Simulation summary

Calculations on VSc4Zr2Te2 in Amm2 with r²SCAN yield a mean separation ⟨d⟩ between scandium and its 2 closest neighbors of 2.965 angstrom.